Within r2SCAN+rVV10, BiScCrO7 (P-3) is found to have a formation energy from the elements of -1.94 eV atom⁻¹. gamma-Ca2SiO4 was studied in HSE06, where its formation energy from the elements equals -3.17 eV atom⁻¹. When Ca2SiO4 (Pnma) is measured, the formation enthalpy is -539 kcal/mol (γ, single crystal, 298 K). K2NiWO2(PO4)2 (P41212) was studied in r2SCAN+U, where its formation energy from the elements equals -2.35 eV atom⁻¹. Si4TeBr6 (I-4) was studied in r2SCAN+rVV10, where its formation energy from the elements equals -0.55 eV atom⁻¹.